Computed values

(101) surface of α-cristobalite SiO2 with 4.9 Q³ silanols/nm², band of the antisymmetric La-O stretch of OH bonded to La (one mode per cell) at the reacting site before the step La-O-H* + Hf(NMe2)4 → La-O-Hf(NMe2)3* + HNMe2 (earlier: LaCp3 binds at O-H and loses Cp as CpH, then H2O replaces the grafted group's Cp with OH, releasing CpH (twice)), supercell cross-section 1.6 nm² / rev-vdW-DF2 (remark: such values missed their lab check in r2SCAN+rVV10; other bonds also changed, which the equation doesn't show; less sure, as it couples to atoms that were held) / ω_harm 470 cm⁻¹